First-principles data

crystal & space group & method & remark & spin magnetic moment of Eu [μB] & spin magnetic moment of W [μB] \\
\hline
europium(II) tungstate (EuWO$_{4}$) & I4$_{1}$/a, tetragonal & revPBE+D3 & D3 may have made this false & 6.61 & 0.07 \\